Simulation summary

According to r2SCAN meta-GGA, an O atom (bonded to 2 In and 1 Ga; 3.79 Å from the defect) at an O vacancy holding one H (charge -1; as H on metal; the missing O was bonded to 4 In; nearest metals In at 1.9 Å, In at 2.0 Å, In at 2.5 Å, In at 2.7 Å and Ga at 3.6 Å) in low-density a-InGaZnO4 model with ρ = 5.53 g·cm⁻³ (remark: not checked against measurements; a learned potential made the glass; metals trap two of the electrons, and in HSE06 such forms are almost never as stable as charge +1; includes a lasting rearrangement of the glass; without the cell's charged background, about 0.2 eV higher per unit of positive charge; with the core hole its sign may differ) has an initial-state O 1s binding-energy shift (relative to its element's mean in the defect-free film) of 0.22 eV and an initial-state O 1s binding-energy shift (relative to the same atom without the defect) of 0.07 eV.